Computed values

| Crystal | Symmetry | Functional | Remark | Result |
|---|---|---|---|---|
| Ag3Na2KP2 | #166 | HSE06 hybrid DFT | - | computed smallest valence-to-conduction band separation at the same k-point 1.24 eV; computed fundamental gap including spin–orbit effects 1.12 eV |
| CaY2Se4 | Imma | r2SCAN+rVV10 | - | computed smallest valence-to-conduction band separation at the same k-point 1.41 eV |
| RbOH·3H2O | #14 | HSE06 hybrid DFT | - | computed smallest valence-to-conduction band separation at the same k-point 6.43 eV; computed fundamental gap including spin–orbit effects 6.43 eV |
| UAg2Sr2S6 | #12 | HSE06 hybrid DFT | - | computed smallest valence-to-conduction band separation at the same k-point 1.55 eV; computed fundamental gap including spin–orbit effects 1.39 eV; computed min. direct gap (incl. SOC) 1.40 eV |
| NdNaSeS | #160 | r2SCAN+rVV10 | 4f levels left out | computed smallest valence-to-conduction band separation at the same k-point 2.90 eV |
| InRhTiMg | #216 | HSE06 hybrid DFT | - | computed smallest valence-to-conduction band separation at the same k-point 1.62 eV; computed fundamental gap including spin–orbit effects 0.79 eV |
| PrRbSe2 | #166 | HSE06 hybrid DFT | 4f levels left out | computed smallest valence-to-conduction band separation at the same k-point 3.22 eV |
| YInMo2O8 | P-3m1 | HSE06 hybrid DFT | - | computed smallest valence-to-conduction band separation at the same k-point 4.01 eV; computed fundamental gap including spin–orbit effects 4.00 eV |
| AuRbCsI | #160 | HSE06 hybrid DFT | - | computed smallest valence-to-conduction band separation at the same k-point 3.64 eV; computed fundamental gap including spin–orbit effects 3.38 eV; computed min. direct gap (incl. SOC) 3.60 eV |
| Cs5GeP3 | Pnma | HSE06 hybrid DFT | - | computed smallest valence-to-conduction band separation at the same k-point 1.74 eV; computed fundamental gap including spin–orbit effects 1.52 eV |
| SbPO2Cl6 | P21/c | r2SCAN+rVV10 | - | computed smallest valence-to-conduction band separation at the same k-point 2.82 eV; computed fundamental gap including spin–orbit effects 2.82 eV |
| C12H12Br2N4O3 | #4 | r2SCAN+rVV10 | - | computed smallest valence-to-conduction band separation at the same k-point 3.61 eV |
| RuPbCl6 | #12 | HSE06 hybrid DFT | - | computed smallest valence-to-conduction band separation at the same k-point 1.77 eV |
| CuCaO2 | #65 | HSE06 hybrid DFT | - | computed smallest valence-to-conduction band separation at the same k-point 3.39 eV |
| MnFr2Po2 | #72 | HSE06 hybrid DFT | - | computed smallest valence-to-conduction band separation at the same k-point 2.17 eV; computed fundamental gap including spin–orbit effects 1.53 eV |
| VAg3F8 | #21 | HSE06 hybrid DFT | - | computed smallest valence-to-conduction band separation at the same k-point 0.37 eV |